| Formula | Symmetry | System | Functional | Remark | Result |
|---|---|---|---|---|---|
| CuPt2Ti | I4/mmm, No. 139 | - | r²SCAN | - | DOS near EF (about ±0.2 eV) 0.420 states/eV per atom; Fermi velocity averaged over the Fermi surface 5.100 10⁵ m/s; ħω_p (directional average) 4.830 eV; free-carrier plasma energy in the ab plane 3.957 eV; intraband plasma frequency ωp (E ∥ c) 6.219 eV; directionally averaged resistivity–mean free path product 12.19 10⁻¹⁶ Ω m² |
| Nb3Ni2Ta | Amm2, No. 38 | - | HSE06 | - | DOS near EF (about ±0.2 eV) 0.632 states/eV per atom |
| AgNiTi2 | P4/mmm, No. 123 | using the Sc2NiAg cell parameters | BEEF-vdW | - | DOS near EF (about ±0.2 eV) 1.444 states/eV per atom; Fermi velocity averaged over the Fermi surface 1.910 10⁵ m/s; electron spin polarization in an energy window around EF 30.84 %; max. atomic spin moment ms 0.790 μB |
| CGe3Si2Sn2 | Amm2, No. 38 | -4.5% axial strain in the [001] direction | SCAN | doubtful: the k-mesh, or the interpolation on it, may be too coarse | DOS near EF (about ±0.2 eV) 0.135 states/eV per atom |
| W2NbC2Si | Cm | - | rev-vdW-DF2 | doubtful: the cell isn't fully relaxed | DOS near EF (about ±0.2 eV) 0.536 states/eV per atom |
| GaHf2Zn | Fm-3m, No. 225 | - | r2SCAN+SOC | - | DOS near EF (about ±0.2 eV) 0.768 states/eV per atom; Fermi velocity averaged over the Fermi surface 3.875 10⁵ m/s |
| Ag2AlBa2 | Immm, No. 71 | - | r2SCAN+SOC | - | DOS near EF (about ±0.2 eV) 0.677 states/eV per atom |
| NbP4Ta2W | P-6m2, No. 187 | - | HSE06 | - | DOS near EF (about ±0.2 eV) 0.258 states/eV per atom |
| Lu2PRu | Amm2, No. 38 | using the La2RuP cell parameters | PBEsol | - | DOS near EF (about ±0.2 eV) 0.603 states/eV per atom; Fermi velocity averaged over the Fermi surface 3.318 10⁵ m/s; ħω_p (directional average) 2.962 eV; directionally averaged resistivity–mean free path product 22.31 10⁻¹⁶ Ω m² |
| BaPdSi3 | I4mm, No. 107 | - | PBEsol | - | DOS near EF (about ±0.2 eV) 0.361 states/eV per atom; ħω_p (directional average) 4.901 eV; free-carrier plasma energy in the ab plane 5.380 eV; intraband plasma frequency ωp (E ∥ c) 3.762 eV; directionally averaged resistivity–mean free path product 15.45 10⁻¹⁶ Ω m²; ρλ perpendicular to the c-axis 13.23 10⁻¹⁶ Ω m² |
| AlCV2 MAX phase | - | biaxially strained by -1.5% in the (11-20) plane, cell otherwise fixed | HSE06 | - | DOS near EF (about ±0.2 eV) 0.397 states/eV per atom; E_strain 8.174 meV atom⁻¹; mean biaxial stress (tension positive) -7.804 GPa |
| HfMoSi | P-62m, No. 189 | using the TaMoSi cell parameters | LDA (VWN) | - | DOS near EF (about ±0.2 eV) 0.917 states/eV per atom |